Calculated properties

InAl5N5Sb (Cm)
functional: PBEsol
electronic DOS in a window of about ±0.4 eV centered on the Fermi energy: 0.129 states/eV per atom

SrCaFeGeO6 (I-4m2)
functional: WC
electronic DOS in a window of about ±0.4 eV centered on the Fermi energy: 0.314 states/eV per atom
spin polarisation of the electronic states near the Fermi level: -23.04 %
highest spin magnetic moment among all atomic sites: 2.878 μB

Ta2Mo2S7Te (P3m1), +0.5% uniaxial deformation along [1-100]
functional: HSE06+D3(BJ)
electronic DOS in a window of about ±0.4 eV centered on the Fermi energy: 0.281 states/eV per atom

plutonium cobalt silicide (PuCo2Si2) (Fmmm)
functional: MS-PBEl
remark: doubtful
electronic DOS in a window of about ±0.4 eV centered on the Fermi energy: 1.405 states/eV per atom
spin polarisation of the electronic states near the Fermi level: 67.25 %
highest spin magnetic moment among all atomic sites: 4.874 μB